{"formula": "silicon (Si)", "case": "oxygen in an interstitial position next to fluorine in an interstitial position, charge 0, spin 1/2, about Cs symmetry, nucleus: Si with 4 Si at 2.34 to 2.36 Å, 5.39 Å from the atom with the most spin, mean of 2 alike", "xc": "PBEsol on HSE06 geometries", "remark": "this charge is never the stable one; the isotropic part lacks core polarization", "isotropic ²⁹Si hyperfine coupling a [MHz]": -49.1, "axial ²⁹Si hyperfine coupling b (A∥ = a + 2b) [MHz]": -2.55}
{"formula": "low quartz (silica)", "case": "gold in an interstitial position, charge +2, spin 1/2, about C2 symmetry, nucleus: Si with 4 O at 1.59 to 1.66 Å, 3.33 Å from the atom with the most spin, mean of 2 alike", "xc": "PBEsol on HSE06 geometries", "remark": "the isotropic part lacks core polarization", "isotropic ²⁹Si hyperfine coupling a [MHz]": 3.05, "axial ²⁹Si hyperfine coupling b (A∥ = a + 2b) [MHz]": -0.27}
{"formula": "β-Si3N4", "sg": "P63/m", "case": "Si on N's site next to interstitial H, charge -1, spin 1/2, on the N site with 3 Si at a mean 1.74 Å, about C1 symmetry, nucleus: Si with 3 N at 1.77 to 1.78 Å and 1 Si at 2.22 Å, 2.22 Å from the atom with the most spin", "xc": "DD-PBE0 on HSE06 geometries", "remark": "this charge is never the stable one; the isotropic part lacks core polarization", "isotropic ²⁹Si hyperfine coupling a [MHz]": -388, "axial ²⁹Si hyperfine coupling b (A∥ = a + 2b) [MHz]": -19.4}
{"formula": "4H-silicon carbide", "sg": "P63mc", "case": "zinc incorporated on the silicon sublattice, 4H polytype, charge +1, spin 3/2, on the hexagonal site of Si, about C3v symmetry, nucleus: Si with 4 C at 1.87 to 1.89 Å, 1.87 Å from the atom with the most spin, mean of 3 alike", "xc": "r2SCAN on HSE06 geometries", "remark": "the isotropic part lacks core polarization", "isotropic ²⁹Si hyperfine coupling a [MHz]": 6.61, "axial ²⁹Si hyperfine coupling b (A∥ = a + 2b) [MHz]": -0.49}